Simulation summary

Crystal; Space group; Functional; Result; observed
Ba4Se3S; R-3m; r2SCAN+rVV10 shifted to the HSE06 gap; "refractive index n (λ → ∞) 2.17; electronic dielectric constant 4.69; refractive index n (λ = 589 nm) 2.29; long-wavelength birefringence 0.001; birefringence Δn at 589 nm 0.001; Abbe value 11"; -
Tm(SeO3)F; P21/c, monoclinic; r2SCAN shifted to the HSE06 gap; "refractive index n (λ → ∞) 1.85; electronic dielectric constant 3.43; refractive index n (λ = 589 nm) 1.88; long-wavelength birefringence 0.154; birefringence Δn at 589 nm 0.163; Abbe value 45"; -
Cs2HfBrCl5; I4mm, tetragonal; r2SCAN+rVV10 shifted to the HSE06 gap; "refractive index n (λ → ∞) 1.78; electronic dielectric constant 3.18; refractive index n (λ = 589 nm) 1.82; long-wavelength birefringence 0.017; birefringence Δn at 589 nm 0.020; Abbe value 33"; -
C6H6MnO6S; Pnma, orthorhombic; r2SCAN+rVV10 shifted to the HSE06 gap; "refractive index n (λ → ∞) 1.78; electronic dielectric constant 3.16; refractive index n (λ = 589 nm) 1.85; long-wavelength birefringence 0.381; birefringence Δn at 589 nm 0.469; Abbe value 11"; -
RbIrPbH6; P3m1, trigonal; r2SCAN shifted to the HSE06 gap; "refractive index n (λ → ∞) 2.19; electronic dielectric constant 4.78; refractive index n (λ = 589 nm) 2.31; long-wavelength birefringence 0.301; birefringence Δn at 589 nm 0.370; Abbe value 12"; -
Na2Ni(CO3)2; R-3; r2SCAN+U shifted to the HSE06 gap; "refractive index n (λ → ∞) 1.65; electronic dielectric constant 2.72; refractive index n (λ = 589 nm) 1.67; long-wavelength birefringence 0.187; birefringence Δn at 589 nm 0.199; Abbe value 52"; -
LaYO2Br2; P4mm, tetragonal; r2SCAN+rVV10 shifted to the HSE06 gap; "refractive index n (λ → ∞) 2.01; electronic dielectric constant 4.04; refractive index n (λ = 589 nm) 2.05; long-wavelength birefringence 0.065; birefringence Δn at 589 nm 0.069; Abbe value 37"; -
Bi2Ga2Cr2O9; Pbam; r2SCAN+U shifted to the HSE06 gap; "refractive index n (λ → ∞) 2.09; electronic dielectric constant 4.36; refractive index n (λ = 589 nm) 2.15; long-wavelength birefringence 0.009; birefringence Δn at 589 nm 0.011; Abbe value 25"; -
Cr2SeS2; Immm, orthorhombic; r2SCAN shifted to the HSE06 gap; "refractive index n (λ → ∞) 3.34; electronic dielectric constant 11.2; refractive index n (λ = 589 nm) 3.37; long-wavelength birefringence 0.274; birefringence Δn at 589 nm 2.469; optical absorption edge at 1 μm⁻¹ (direct transitions only) 1.47 eV"; -
MgMnF4; C2/c; r2SCAN+U shifted to the HSE06 gap; "refractive index n (λ → ∞) 1.46; electronic dielectric constant 2.12; refractive index n (λ = 589 nm) 1.46; long-wavelength birefringence 0.011; birefringence Δn at 589 nm 0.011; Abbe value 91"; MgMnF4 (phase not stated): refractive index = 1.42 (at 589 nm, middle principal value)
CsMnI2Br; I4cm, tetragonal; r2SCAN+U+rVV10 shifted to the HSE06 gap; "refractive index n (λ → ∞) 1.98; electronic dielectric constant 3.91; refractive index n (λ = 589 nm) 2.05; long-wavelength birefringence 0.101; birefringence Δn at 589 nm 0.132; Abbe value 17"; -
C11H9ClO4; P21, monoclinic; r2SCAN+rVV10 shifted to the HSE06 gap; "refractive index n (λ → ∞) 1.91; electronic dielectric constant 3.66; refractive index n (λ = 589 nm) 2.08; long-wavelength birefringence 0.641; birefringence Δn at 589 nm 0.942; optical absorption edge at 1 μm⁻¹ (direct transitions only) 2.93 eV"; -
Tl3BiI4Br2; C2, monoclinic; r2SCAN shifted to the HSE06 gap with spin–orbit coupling; "refractive index n (λ → ∞) 2.45; electronic dielectric constant 6.00; refractive index n (λ = 589 nm) 2.97; long-wavelength birefringence 0.082; birefringence Δn at 589 nm 0.163; optical absorption edge at 1 μm⁻¹ (direct transitions only) 1.93 eV"; -
Na2OsO5(O2); P21, monoclinic; r2SCAN shifted to the HSE06 gap; "refractive index n (λ → ∞) 1.84; electronic dielectric constant 3.39; refractive index n (λ = 589 nm) 1.93; long-wavelength birefringence 0.297; birefringence Δn at 589 nm 0.367; Abbe value 11"; -
AlCrTaO6; P42nm, tetragonal; r2SCAN+U shifted to the HSE06 gap; "refractive index n (λ → ∞) 2.42; electronic dielectric constant 5.86; refractive index n (λ = 589 nm) 2.81; long-wavelength birefringence 0.003; birefringence Δn at 589 nm 0.249; optical absorption edge at 1 μm⁻¹ (direct transitions only) 1.72 eV"; -
Ba3Mn2ZrO9; P63/mmc; r2SCAN+U shifted to the HSE06 gap; "refractive index n (λ → ∞) 2.21; electronic dielectric constant 4.86; refractive index n (λ = 589 nm) 2.29; long-wavelength birefringence 0.067; birefringence Δn at 589 nm 0.082; Abbe value 20"; -
Na4MgTeO6; C2; r2SCAN shifted to the HSE06 gap; "refractive index n (λ → ∞) 1.69; electronic dielectric constant 2.87; refractive index n (λ = 589 nm) 1.72; long-wavelength birefringence 0.018; birefringence Δn at 589 nm 0.019; Abbe value 42"; -
MgTi2O2(PO4)2; P21/c, monoclinic; r2SCAN shifted to the HSE06 gap; "refractive index n (λ → ∞) 1.85; electronic dielectric constant 3.41; refractive index n (λ = 589 nm) 1.89; long-wavelength birefringence 0.168; birefringence Δn at 589 nm 0.185; Abbe value 32"; -
C13H12N4O; P21, monoclinic; r2SCAN+rVV10 shifted to the HSE06 gap; "refractive index n (λ → ∞) 1.77; electronic dielectric constant 3.13; refractive index n (λ = 589 nm) 1.81; long-wavelength birefringence 0.195; birefringence Δn at 589 nm 0.214; Abbe value 23"; -
Cs2LiInCl6; R-3m, rhombohedral; r2SCAN+rVV10 shifted to the HSE06 gap; "refractive index n (λ → ∞) 1.74; electronic dielectric constant 3.02; refractive index n (λ = 589 nm) 1.76; long-wavelength birefringence 0.004; birefringence Δn at 589 nm 0.005; Abbe value 42"; -
TmPaSe4; C2/m, monoclinic; r2SCAN+rVV10 shifted to the HSE06 gap; "refractive index n (λ → ∞) 2.59; electronic dielectric constant 6.69; refractive index n (λ = 589 nm) 2.89; long-wavelength birefringence 0.360; birefringence Δn at 589 nm 0.544; optical absorption edge at 1 μm⁻¹ (direct transitions only) 2.26 eV"; -
Tl6SeS2; P31m, trigonal; r2SCAN+rVV10 shifted to the HSE06 gap; "refractive index n (λ → ∞) 3.51; electronic dielectric constant 12.3; refractive index n (λ = 589 nm) 4.58; long-wavelength birefringence 0.128; birefringence Δn at 589 nm 0.751; optical absorption edge at 1 μm⁻¹ (direct transitions only) 1.59 eV"; -
Y2Zr24O51; Pmm2, orthorhombic; r2SCAN shifted to the HSE06 gap; "refractive index n (λ → ∞) 2.16; electronic dielectric constant 4.65; refractive index n (λ = 589 nm) 2.20; long-wavelength birefringence 0.092; birefringence Δn at 589 nm 0.101; Abbe value 38"; -
Mg2TiTa2O8; C2/c, monoclinic; r2SCAN+U shifted to the HSE06 gap; "refractive index n (λ → ∞) 2.17; electronic dielectric constant 4.70; refractive index n (λ = 589 nm) 2.03; long-wavelength birefringence 0.036; birefringence Δn at 589 nm 0.415; optical absorption edge at 1 μm⁻¹ (direct transitions only) 1.50 eV"; -
AgMgUS4; Imma, orthorhombic; r2SCAN shifted to the HSE06 gap; "refractive index n (λ → ∞) 2.58; electronic dielectric constant 6.65; refractive index n (λ = 589 nm) 2.88; long-wavelength birefringence 0.198; birefringence Δn at 589 nm 0.217; optical absorption edge at 1 μm⁻¹ (direct transitions only) 1.89 eV"; -
NbMoO4; Cmmm, orthorhombic; r2SCAN+U shifted to the HSE06 gap; "refractive index n (λ → ∞) 2.57; electronic dielectric constant 6.61; refractive index n (λ = 589 nm) 2.99; long-wavelength birefringence 0.453; birefringence Δn at 589 nm 0.820; optical absorption edge at 1 μm⁻¹ (direct transitions only) 1.85 eV"; -
RuP3O9; C2/c, monoclinic; r2SCAN shifted to the HSE06 gap; "refractive index n (λ → ∞) 1.73; electronic dielectric constant 2.98; refractive index n (λ = 589 nm) 1.77; long-wavelength birefringence 0.038; birefringence Δn at 589 nm 0.046; optical absorption edge at 1 μm⁻¹ (direct transitions only) 2.58 eV"; -
NaMgBr2Cl; Cmcm; r2SCAN shifted to the HSE06 gap; "refractive index n (λ → ∞) 1.78; electronic dielectric constant 3.17; refractive index n (λ = 589 nm) 1.81; long-wavelength birefringence 0.030; birefringence Δn at 589 nm 0.033; Abbe value 38"; -
Ruddlesden–Popper NaSmTiO4; P4/nmm, tetragonal; r2SCAN shifted to the HSE06 gap; "refractive index n (λ → ∞) 1.99; electronic dielectric constant 3.96; refractive index n (λ = 589 nm) 2.03; long-wavelength birefringence 0.066; birefringence Δn at 589 nm 0.065; Abbe value 33"; -
Rb2KGdCl6; Fm-3m; r2SCAN+rVV10 shifted to the HSE06 gap; "refractive index n (λ → ∞) 1.57; electronic dielectric constant 2.47; refractive index n (λ = 589 nm) 1.59; Abbe value 49; optical absorption edge at 1 μm⁻¹ (direct transitions only) 6.21 eV; computed offset of the absorption onset above the band gap 0.07 eV"; -
K2NHS2O6; C2/c, monoclinic; r2SCAN shifted to the HSE06 gap; "refractive index n (λ → ∞) 1.56; electronic dielectric constant 2.45; refractive index n (λ = 589 nm) 1.57; long-wavelength birefringence 0.008; birefringence Δn at 589 nm 0.008; Abbe value 79"; -
Pr5As2O10Cl; C2/m, monoclinic; r2SCAN shifted to the HSE06 gap; "refractive index n (λ → ∞) 1.99; electronic dielectric constant 3.97; refractive index n (λ = 589 nm) 2.03; long-wavelength birefringence 0.075; birefringence Δn at 589 nm 0.080; Abbe value 34"; -